First-principles data

Within r2SCAN molecular dynamics, one impact of a neutral 15 eV Ar atom on Si(100)-(2×1):Br with one Br per dimer Si atom (incident along the normal, aimed at a point 0.1 Å from the highest atom, which is Br, on a line that passes 0.10 Å from Br 2.1 Å above the top and 0.70 Å from Si at the top, slab at 0 K, depths below the host's highest atom, negative above it) (remark: one trajectory, not a mean) is found to have a depth of the projectile (at 66 fs) of -4.59 Å.
Within r2SCAN molecular dynamics, one impact of a neutral 25 eV Ar atom on (100)-oriented Si$_{0.5}$Ge$_{0.5}$ (2×1 surface reconstruction, termination of 1 Cl/dimer atom) (incident along the normal, aimed at a point 0.1 Å from the middle of the widest gap between the top atoms, on a line that passes 1.85 Å from Ge 1.2 Å below the top and 0.23 Å from Ge 2.5 Å below the top, slab at 0 K, depths below the host's highest atom, negative above it) (remark: one trajectory, not a mean) is found to have a depth of the projectile (at 37.1 fs) of -0.66 Å, a depth of the projectile (at 43.3 fs) of -0.01 Å, a depth of the projectile (at 57.2 fs) of 1.09 Å, a depth of the projectile (at 70.1 fs) of 1.06 Å, a depth of the projectile (at 129.8 fs) of -0.88 Å and a depth of the projectile (at 183.8 fs) of -2.68 Å.
One impact of a neutral 25 eV Cl atom on bare W(110) (incident along the normal, on a line that passes 0.87 Å from W at the top and 0.84 Å from W 2.1 Å below the top, slab at 0 K, depths below the host's highest atom, negative above it) was studied in r2SCAN molecular dynamics (remark: one trajectory, not a mean), where its depth of the projectile (at 0.7 fs) equals -3.46 Å, its depth of the projectile (at 5.9 fs) equals -2.83 Å, its depth of the projectile (at 11 fs) equals -2.20 Å, its depth of the projectile (at 16.2 fs) equals -1.57 Å, its depth of the projectile (at 20.7 fs) equals -1.15 Å and its depth of the projectile (at 24.4 fs) equals -1.01 Å.
Within r2SCAN molecular dynamics, one impact of a neutral 50 eV Ar atom on amorphous SiO$_{2}$ (1.4 free OH nm⁻²) (incident at 30° from the normal, on a line that passes 1.84 Å from O 1.0 Å below the top and 1.53 Å from O 2.8 Å below the top, slab at 0 K, depths below the host's highest atom, negative above it) (remark: the slab is thin for this impact; one trajectory, not a mean; a learned potential made the glass) is found to have a depth of the projectile (at 26.4 fs) of 2.05 Å, a depth of the projectile (at 30.8 fs) of 2.62 Å, a depth of the projectile (at 48.3 fs) of 4.85 Å, a depth of the projectile (at 69.2 fs) of 6.94 Å, a depth of the projectile (at 80.6 fs) of 7.64 Å and a depth of the projectile (at 93.1 fs) of 8.23 Å.
One impact of a neutral 25 eV Ar atom on Cu(111) without adsorbates (incidence ⊥ surface, two top-layer Cu atoms 0.71 and 1.90 Å off the incident axis, slab T = 0 K, depth from the top host atom (+ below, − above)) was studied in r2SCAN molecular dynamics (remark: one trajectory, not a mean), where its depth of the projectile (at 38 fs) equals -0.90 Å, its depth of the projectile (at 52.6 fs) equals -1.11 Å, its depth of the projectile (at 67.2 fs) equals -1.64 Å, its depth of the projectile (at 80.5 fs) equals -2.21 Å, its depth of the projectile (at 106.3 fs) equals -3.35 Å and its depth of the projectile (at 119.2 fs) equals -3.92 Å.
Within r2SCAN molecular dynamics, one impact of a neutral 6.8 eV Xe atom on Pt(111) without adsorbates (45° off normal, 0 K slab, initial line of flight 0.94 and 1.90 Å from two Pt atoms of the top layer, depth z positive into the slab from the outermost host atom) (remark: one trajectory, not a mean) is found to have a depth of the projectile (at 108.8 fs) of -2.00 Å, a depth of the projectile (at 134.4 fs) of -1.87 Å, a depth of the projectile (at 189 fs) of -2.30 Å, a depth of the projectile (at 241.5 fs) of -3.01 Å, a depth of the projectile (at 293.5 fs) of -3.75 Å and a depth of the projectile (at 345.8 fs) of -4.47 Å.
One impact of a neutral 25 eV H atom on fluorinated m-HfO$_{2}$($\bar{1}$11) slab with F coverage of 18.3 nm⁻² (incident along the normal, aimed at a point 0.1 Å from the highest Hf atom, on a line that passes 0.54 Å from F 1.8 Å above the top and 0.10 Å from Hf at the top, slab at 0 K, depths below the host's highest atom, negative above it) was studied in r2SCAN molecular dynamics (remark: one trajectory, not a mean), where its depth of the projectile (at 16.7 fs) equals -4.03 Å.
One impact of a neutral 25 eV Ar atom on Mo(110), with half a layer of O in threefold hollows (2×1) (incidence ⊥ surface, O 0.72 Å off the incident axis at height 1.1 Å, Mo 0.97 Å off it at depth 0.1 Å, slab T = 0 K, depth from the top host atom (+ below, − above)) was studied in r2SCAN molecular dynamics (remark: one trajectory, not a mean), where its depth of the projectile (at 1.2 fs) equals -4.34 Å, its depth of the projectile (at 7.1 fs) equals -3.69 Å, its depth of the projectile (at 13.1 fs) equals -3.04 Å, its depth of the projectile (at 19.5 fs) equals -2.40 Å, its depth of the projectile (at 29.1 fs) equals -1.73 Å and its depth of the projectile (at 36.9 fs) equals -1.48 Å.